First-principles data

When an As vacancy with added F near the interface of Al2O3 on cation-terminated In0.5Ga0.5As(001) (2.0 Å into the In0.5Ga0.5As from interface 1, the upper cation-terminated (001) face of In0.5Ga0.5As against Al2O3) is calculated with TASK (remark: one site in one model; the same calculation in HSE06 missed its lab check), the Fermi level position above the In0.5Ga0.5As VBM where the stable charge state changes between +2 and 0 is 0.01 eV.